* NiCu2 in Immm, (100) surface, 3.7 Å film: SevenNet-0 (machine-learned potential) γ_surf 1.90 J/m2
* (110) zinc blende aluminum antimonide surface, 8.8 Å film: LDA CBM depth below vacuum 4.26 eV; vs measured: electron affinity 3.65 eV (single crystal, (110) face, photoelectric threshold minus gap)
* SnPbSTe in Cm, (010) surface, 8.8 Å film: GGA-PBE ionization potential 4.57 eV
* (010) orthorhombic calcium chloride surface in Pnnm, orthorhombic, 19.2 Å film: MACE-MPA-0+D3(BJ) (machine-learned potential) γ_surf 0.39 J/m2